Calculated properties

gaseous ZrCl3(dmae) (dmae: 2-dimethylaminoethoxo) was studied in PBE0-D3(BJ), where its smallest Zr-Cl interatomic distance, central atom to ligand equals 2.363 Å, its longest center-to-ligand Zr-Cl distance equals 2.381 Å, its distance from the central Zr to the ligand O atom equals 1.927 Å, its distance from the central Zr to the ligand N atom equals 2.512 Å, its q(Zr) of the central atom, IAO equals 1.38 e and its Bader charge of the central Zr atom equals 2.47 e.
single Co atom on free-standing monolayer 1H-WSe2 with a V_WSe6 vacancy complex (one W and its six Se neighbours missing) (where it lands) was studied in r2SCAN+rVV10, where its Bader charge on the Co atom equals 0.10 e, its site-projected moment of Co (Hirshfeld scheme) equals 2.23 μ_B, its net magnetic moment (spin) equals 1 μ_B and its closest Co–W distance equals 2.56 Å.
An N atom (bonded to 2 C and Si, and to W of the surface; one of 2 alike) of intact adsorbed SiMe2(NMe2)2 on clean (110) surface of tungsten (coverage 0.88 per nm²) was studied in RPBE ΔSCF on r2SCAN+rVV10 geometries (remark: not checked against measurements; at best metastable, as a reacted form is lower), where its EB(N 1s) + Φ(adsorbate-free surface) − EB(N 1s, N bonded to 2 C and Si in SiMe2(NMe2)2 gas) equals 0.95 eV.
Within ωB97X-D3(BJ), the gas-phase reaction RuO4 + Si(OH)(OSiH3)3 → RuO3(OSi(OSiH3)3)(OH) (second reactant: a molecular model of a lone silanol; surface modeled: silica) (remark: a species has a lower, rearranged form) is found to have a H–O distance in the product (broken bond) of 1.85 Å, a H-O Mayer BO (cleaved bond, product) of 0.02, a length of the newly formed Ru–O bond in the product of 1.97 Å, a MBO(Ru–O) for the new bond in the product of 0.71, a length of the newly formed H–O bond in the product of 0.98 Å and a MBO(H–O) for the new bond in the product of 0.93.
Within BEEF-vdW on rescaled rev-vdW-DF2 geometries, one tungsten atom replacing aluminum in the outermost plane of the aluminum-terminated (110) face of gamma-TiAl (indices of the four-atom cell) (remark: the same calculation in rev-vdW-DF2 missed its lab check on pure metals) is found to have an energy to replace one aluminum atom with tungsten using the elemental solids as reservoirs of 1.99 eV and an E_seg (vs. equivalent site 5.5 Å deep, negative when this site is preferred) of 1.03 eV.
lanthanum replacing hafnium paired with a vacancy of oxygen at the 180-degree domain wall on (110) in polar orthorhombic (Pca21) Hf0.5Zr0.5O2 (with the tetragonal pattern reversed and the polar layers in register, cations ordered in planes that alternate along c, charge +1, defect at (0, 0, 0) and (0.25, -0.25, 0.25) of the non-polar parent's cell, 3-fold O site, one defect per 74 Å² of wall) was studied in r2SCAN+rVV10 (remark: not checked against measurements; the defect changes its form as the wall passes; uncorrected for its images' field, which can attract the wall), where its absolute value of the defect energy difference between the two domains equals 0.000 eV.
Within harmonic transition-state theory on rev-vdW-DF2, the elementary step SiBrI* + * → SiI* + Br* on tetragonal MoSi2(112) with Si termination (remark: this method missed its lab check on barriers; the surface itself rearranges) is found to have a 300 °C reverse rate constant per site at unit coverages, log10(k/s⁻¹) of 7.9.
Within HSE06, Ba2Pd (space group Pnma, no. 62) (r2SCAN structure, axes b < a < c) is found to have a ⟨vF⟩ of 3.56 ×10⁵ m/s.
Within RPBE//rev-vdW-DF2, Ni(CH2CHCH2)2* dissociation to Ni(CH2CHCH2)* + CH2CHCH2* on NiSi2(111)-Si is found to have an activation energy from the adsorbed reactant of 0.08 eV and an apparent activation energy relative to the gas-phase reactant of -1.44 eV.
A substitutional chromium impurity at the gallium site in InGaZnO4 (space group P2/m, no. 10) (Ga and Zn ordered in rows, charge 0, spin 3/2, about Cs symmetry, nucleus: O with 1 Ga at 1.86 Å, 1 Cr at 1.94 Å and 1 Zn at 2.01 Å, 1.94 Å from the atom with the most spin, mean of 2 alike) was studied in DD-PBE0 on HSE06 geometries, where its ¹⁷O Fermi contact term equals -7.17 MHz, its axial component of the ¹⁷O hyperfine tensor, (A∥ − A_iso)/2 equals 2.14 MHz, its ¹⁷O nuclear quadrupole coupling e²Qq/h equals 4.58 MHz and its local spin population from Voronoi analysis equals 0.038 electrons.
Within r2SCAN on r2SCAN+rVV10 geometries, a surface Ge atom (bonded to Si and 2 Ge; level with the surface's top heavy atom) of Si0.5Ge0.5(100)-p(2×2) (clean, asymmetric-dimer model) (remark: one random arrangement of the alloy) is found to have a Bader effective charge of germanium in the ground state of 0.06 e and a Bader charge on core-ionised Ge, counting the hole's positive charge of -0.19 e.
Within r2SCAN, As-doped 4H-SiC (P6₃mc, 1.0×10²¹ cm⁻³, 2.08% of C sites substituted) (periodic array of neutral dopants, site beside 4 Si (hexagonal), at the undoped r2SCAN lattice, site symmetry 3m, no spin-orbit coupling) (remark: not checked against measurements; another form is close in energy, and other methods may prefer it) is found to have a band velocity renormalization v/v_undoped at the Fermi surface (corrected for Brillouin-zone folding) of 0.97, a Bloch spectral weight of the unfolded band at the Fermi level EF of 96 %, an As-projected weight of the band at EF of 2.3 % and a wavefunction weight of the undoped band on the replaced atom at kF of 0.4 %.
Within rev-vdW-DF2//r2SCAN+rVV10, the removal of one surface atom as IrF6(g) on iridium (111) surface, bare before adsorption, with 23.6 × 10¹⁴ F atoms/cm² adsorbed (0.76 nm² cell) (remark: not checked against measurements; a rebuilt layer, which a real surface needn't reach; an upper bound) is found to have an E_removal (easiest site found, any ligands from the surface) of 1.82 eV.
Within ωB97X-D3(BJ), gaseous CCl⁺ (singlet, cation of: chloromethylidyne radical) is found to have a Hirshfeld charge on C of 0.39 e and a Hirshfeld charge on Cl of 0.61 e.
Within r2SCAN-D4//ωB97X-D3(BJ), gaseous GeF(dmamp) (name: (1-dimethylamino-2-methyl-2-propoxo)fluorogermanium) (remark: not checked against measurements; the ion is at best metastable; a dipole-bound anion wouldn't show in this basis) is found to have an EA_ad (rearranged anion structure) of -0.06 eV.
the aqueous cleavage of the Ti-N bond of Ti(OOH)(OH)2-NHTi(OH)3 (a cluster model of titanium nitride in peroxide) by HF2⁻ (3 further explicit waters, etchant at 1 mol/L, a path on which the metal first binds the new group) was studied in LC-ωPBE-D3(BJ)/SMD//B3LYP-D4 (remark: this method missed its lab check; includes the metal's uptake of water; the metal may hold too few waters; forms with a further bridge, which can be much lower, were left out), where its Gibbs energy ΔG of the post-reactive complex relative to the reactants at infinite separation (25 °C) equals -78.0 kJ/mol.